First-principles data

- gaseous SiHCl2Br⁺, doublet, cation of: bromodichlorosilane: ωB97X-D3(BJ) Hirshfeld spin population on the H atom 0.00, minimum Hirshfeld atomic spin population ρs(Cl) 0.00, highest Hirshfeld-partitioned spin population at a single Cl center 0.31, Hirshfeld spin population on the Br atom 0.68